| crystal | symmetry | system | functional | result |
|---|---|---|---|---|
| BaZnCO3F2 | P63/m | - | HSE03 | calculated smallest direct gap 6.880 eV |
| rhombohedral Sn7S2SeTe4 | R3m | fixed Ge7S2SeTe4 cell | DFT-HSE06 | calculated band gap 0.00 eV |
| trigonal RbZnLuBr6 | P312 | - | DFT-PBEsol | elastic constant C13 10.41 GPa; elastic constant C33 13.66 GPa; elastic constant C44 5.44 GPa; Poisson's ratio (Hill average) 0.328; longitudinal speed of sound in a polycrystal 2.277 km/s; transverse speed of sound in a polycrystal 1.151 km/s |
| rhombohedral RbAsTe2 | R3m | - | DFT-r2SCAN | density 5.063 g/cm³; mean distance to the nearest neighbour 3.118 Å; lattice constant a 4.297 Å; lattice constant c 25.58 Å; mean distance from the Rb site to its 6 nearest neighbours 3.659 Å |